HISS gives an O vacancy near the interface of SiO2 on the polar faces of 4H-SiC (model 3) (0.8 Å into the amorphous SiO2 from interface 1, the Si face, (0001), of 4H-SiC against SiO2, at a site bonded to 2 Si) (remark: one site in one model; shallow levels aren't counted) a thermodynamically stable charge state with EF at the 4H-SiC valence band maximum of 2 e and a q at EF = E_CBM (4H-SiC) of 0.00 e.